{"formula": "monoclinic C6H10Cu2N20(010) surface", "sg": "P21/c", "case": "H termination above NH2", "xc": "r2SCAN+rVV10", "surface energy per unit area [J/m2]": 0.16}
{"formula": "triclinic C18H20N4NiO6(-111) surface", "sg": "P-1", "case": "2 H termination above 2 H and HO", "xc": "r2SCAN+rVV10", "surface energy per unit area [J/m2]": 0.22}
{"formula": "Zr2NiP", "sg": "P21/m", "case": "(10-1) surface, ending in 2 Zr over NiP", "xc": "r2SCAN meta-GGA", "surface energy per unit area [J/m2]": 1.70}
{"formula": "trigonal Ba3Si6O12N2(0001) surface", "sg": "P-3", "case": "half a plane of Ba termination above Ba and 3 O", "xc": "r2SCAN meta-GGA", "surface energy per unit area [J/m2]": 0.90}